Calculations on InNbF8 (Amm2) with rev-vdW-DF2 yield a median optical excitation energy of 9.312 eV.
With TASK, we obtain for α-PbO2-type SnO2 (Pbcn) (-2.4% uniaxial strain along [001]) a median optical excitation energy of 11.49 eV.
With HSE06+BSE, we obtain for NaGaTe₂ (P4̄m2) ((001) plane strained biaxially by -1%) a median optical excitation energy of 4.100 eV.
Calculations on YScO<sub>3</sub> (yttrium scandate) (Pnma) (-3% uniaxial strain parallel to [001]) with TASK yield a median optical excitation energy of 10.03 eV.